Calculated properties

Formula; Symmetry; Case; Method; Basal-plane resistivity due to electron-phonon scattering at 300 K [μΩ·cm]; Phonon-limited resistivity along the c axis at 300 K [μΩ·cm]; Total EPC strength λ; Electronic mean free path at T = 300 K [nm]
tetragonal TaZnAl₂; I4̄m2, no. 119; using the WZnAl₂ cell parameters; r²SCAN; 12.37; 10.63; 0.216; 13.76
Ta3In; P4/mmm; +0.8% uniaxial strain along [001]; r²SCAN; 23.02; 50.48; 0.347; 6.358
tetragonal CaPt₃Ga₄; P4/mmm, no. 123; -; r²SCAN; 15.80; 22.93; 0.587; 6.764